DFT results

Ca12Cr11TaO48 (C222); r2SCANh; atomic volume 14 Å³/atom
norbergite-type Al$_3$BO$_6$ (121) surface; r2SCAN meta-GGA; surface energy 1.8 J m⁻²
Nd$_3$Er$_4$Pt$_3$ intermetallic (P6$_3$mc, no. 186); r2SCAN meta-GGA (remark: 4f moments left out); maximum local magnetic moment 0.14 μ_B; saturation magnetic polarisation J$_s$ 0.10 T; modulus of the electron spin polarization P(E$_F$) 18 %; energy of the lowest non-ferromagnetic order relative to the ferromagnetic state 10 meV per magnetic atom
strontium ruthenium antimonide (Sr$_8$Ru$_{15}$Sb$_{16}$) (P$\bar{4}$m2, no. 115); SCAN; total magnetic moment per atom 0.0 Bohr magnetons per atom
silver sulfide (AgS$_3$) (C2, no. 5); r2SCAN+rVV10; formation enthalpy 0.0 eV per atom
TlCuMg$_{17}$Cd$_5$S$_{24}$ (02$\bar{1}$) surface (P1, no. 1); r2SCAN meta-GGA; surface energy 0.6 J m⁻²
CsNbTeO6 (P4122); HSE06 hybrid DFT; formation enthalpy -1.9 eV per atom
titanium vanadium tin carbide (Ti$_7$V$_2$Sn$_2$C$_8$) (P$\bar{3}$m1, no. 164), face: (0 1 7); r2SCAN meta-GGA; E$_{surf}$ of the energetically most favourable (017) termination 1.40 J m⁻²; work function of the most stable (017) termination 4.26 eV
K$_3$SbSe$_3$S (R3c, no. 161); HSE06 hybrid DFT; calculated lowest direct bandgap 2.57 eV
scandium indium selenide (ScInSe$_2$) (R3m, no. 160); r2SCAN+rVV10; atomic volume 25 Å³/atom
K29Li3Si32 (R-3), no spin; r2SCAN+rVV10; atomic volume 30 Å³/atom
WSi$_2$N$_4$ (P$\bar{6}$m2, no. 187), neutral vacant nitrogen site, N-rich; r2SCAN meta-GGA; E$_f$ 4.9 eV
Cd3Se2S (Cc), Na on Cd's site; r2SCAN+rVV10, against HSE06's band edges; depth of the deepest CTL from the closest band edge 0.29 eV; acceptor transition level of the dopant relative to the valence-band maximum 0.29 eV
Na$_2$MgGeO$_4$ (Pc, no. 7); HSE06 hybrid DFT; calculated lowest direct bandgap 5.26 eV; calculated E$_g$ (with SOC) 5.16 eV
YIn$_5$(BO$_3$)$_6$ (P$\bar{3}$, no. 147); r2SCAN meta-GGA; density ρ 5.25 g/cc; energy relative to competing phases 6 meV per atom; E$_{coh}$ 5.94 eV per atom
Th3Sc3Zr4Pt7Au3Pb7Sn3 (R3m); r2SCAN+rVV10; bulk modulus 118 GPa
SmFe2Si2 (I4/mmm); GGA-PBEsol; atomic volume 15 Å³/atom
zirconium nitride (Zr$_{11}$N$_{12}$) (R$\bar{3}$m, no. 166), (0001)-oriented surface; r2SCAN meta-GGA; electron work function 5.8 eV
ZnGaAsTe (Pmn2$_1$, no. 31); DD-r2SCANH with spin-orbit coupling; calculated band-gap energy 1.4 eV
BaMn$_3$Co$_8$Sn$_3$Sb$_2$ (P4/mmm, no. 123); r2SCAN meta-GGA; formation enthalpy -0.2 eV per atom
Ti2Ge3N (P63/mmc); GGA-PBEsol; G 51 GPa; elastic modulus (E) 132 GPa
Hf$_4$AsN$_4$Te (P$\bar{3}$m1, no. 164); r2SCAN meta-GGA; atomic volume 16 Å³/atom
Ca10As2S7 (C2/m), (105) surface; r2SCAN meta-GGA; surface energy 0.7 J m⁻²
W$_2$Se$_3$S$_4$ (C2, no. 5); HSE06 hybrid DFT; calculated lowest direct bandgap 2.26 eV
RuIr$_3$Ga$_4$ intermetallic (Im$\bar{3}$m, no. 229); r2SCAN meta-GGA; bulk modulus 245 GPa
copper cobalt telluride (CuCo$_5$Te$_8$) (F$\bar{4}$3m, no. 216); r2SCAN meta-GGA; bulk modulus 73 GPa
Li$_2$Ba$_4$Si$_4$O$_{12}$Te (001) surface (I$\bar{4}$2m, no. 121); r2SCAN meta-GGA; surface energy 0.7 J m⁻²
Na2Li4VSbS8 (P-4m2); r2SCAN+rVV10; total magnetic moment per atom 0.0 Bohr magnetons per atom
aluminum diboride (P6/mmm, no. 191); r2SCAN meta-GGA; formation enthalpy 0.0 eV per atom; vs experimental value: formation enthalpy -16 kcal/mol (298 K)
BaRh2P4 (Fddd), (111) surface; r2SCAN meta-GGA; surface energy 0.7 J m⁻²
AgPd7O12 (P2/m); r2SCAN meta-GGA; G 65 GPa; elastic modulus (E) 177 GPa
Sc$_5$GeTe$_4$ (I4/m, no. 87); r2SCAN+rVV10; G 39 GPa; elastic modulus (E) 99 GPa